compound & space group & case & theory & remark & result \\
\hline
IrCu3 & C2/m & on the lattice of IrNi3 & vdW-DF-C09 & - & electronic density of states near the Fermi level (within about 0.2 eV) 0.620 states/eV per atom; average band velocity magnitude at E$_F$ 4.224 10⁵ m/s \\
Zn2Cd2SSe3 & P-421m & on the lattice of Mg2Zn2SSe3 & DFT (r2SCAN) & - & E$_{onset}$ (α = 10 μm⁻¹) 3.209 eV; reflectance R at λ = 589 nm 22.61 %; optical constant n at 589 nm 2.777; absorption index k at 589 nm 0.297; optical constant n at 193 nm 2.402; absorption index k at 193 nm 2.107 \\
Li$_2$CrBr$_4$ & C2/m & - & DFT (PBEsol) & - & largest local magnetic moment (spin contribution) 3.616 μB \\
C$_2$H$_6$Hg & P2$_1$/c & at 1 GPa & r2SCAN+D3(BJ) & doubtful & hole effective mass m$_h$* harmonically averaged over directions 1.781 m₀ \\
hexagonal close-packed Ru & - & - & DFT (r2SCAN) & - & lowest Γ-point phonon frequency excluding acoustic modes (imaginary reported as negative) 192.2 1/cm \\
Al$_4$ZrGeO$_{10}$ & Amm2 & - & DFT (r2SCAN) & - & conduction-band effective mass 0.56 m₀ \\
N$_2$S$_7$ & P-1 & - & PBE0 & - & calculated direct band gap 3.771 eV \\
Pb$_3$ZnS$_4$ & P-43m & - & HLE16 & - & conduction-band effective mass 0.44 m₀ \\
Ba3In2As2P2 & Cm & -1.5% biaxial strain in the (001) plane & GW (G0W0 from r2SCAN) & - & calculated direct band gap 0.966 eV \\
Sc3Au2Ga & P4/mmm & - & OFR2 & - & electronic density of states near the Fermi level (within about 0.2 eV) 0.592 states/eV per atom \\
DyFe₃B₂ & P6/mmm & - & DFT (PBEsol) & doubtful: a reported test of magnetic order or of stability may not show what is said of it & magnetization M 1.22 μB per atom \\
Hg$_2$Be$_4$SeTe$_5$ & P3m1 & - & PET-OMAD-S+D3(BJ) (machine-learned potential) & - & V/N 23.9 Å³/atom \\